Calculated properties

| Compound | System | Theory | Remark | Transition-state energy relative to the separated reactants [eV] |
|---|---|---|---|---|
| amorphous SiO2 with 4.1 OH per nm² | reaction pyrrole → NC4H4* + H* (by N-H scission, opening one of the surface's Si-O bonds), 1.45 nm² cell | ωB97M-V//r2SCAN+rVV10 | r2SCAN+rVV10 missed its lab check on barriers; one patch of a glass that a learned potential made; the slab has a lower form | 1.41 |